Simulation summary

According to PBE0-D3(BJ)//ωB97X-D3(BJ), dissociative ionization of gaseous SnCl₃(NSi₂H₆) into SnCl₂(NSi₂H₆) + Cl⁺ + 2 e⁻ by electron impact (remark: not checked against measurements) has an E_th (thermochemical, 0 K) of 16.54 eV. At the DFT (PBEsol) level, a 6-atom Co cluster on bare θ-TaN(0001), ending in Ta (lowest flat-lying form) shows a r_min(Co-Co) within the cluster of 2.48 Å, a closest contact with a surface Ta atom of 2.39 Å, a net atomic charge summed over the cluster, Bader method of -2.61 e, a cluster net spin magnetic moment from Hirshfeld analysis of 5.7 μB and a cluster–substrate binding energy excluding the relaxation of the detached cluster (positive = bound) of 19.91 eV. At the vdW-DF2 level, HexSH adsorbed on TiN(111), with a full layer of O in the places of the next N, and H on one O in three (coverage 0.62 per nm², intact) (remark: not checked against measurements; an idealized termination) shows an adsorption energy E_ads (negative = exothermic) of -0.89 eV. According to PBE0-D3(BJ), the gas-phase reaction SiMe3(NHiPr) → SiMe3(NH2) + propene has a magnitude of the imaginary vibrational frequency at the first-order saddle point of 788 cm⁻¹, a d(C-H) of the breaking bond in the transition state of 1.777 Å, a d(N-C) of the breaking bond in the transition state of 1.583 Å and a N···H separation in the TS structure for the nascent bond of 1.116 Å.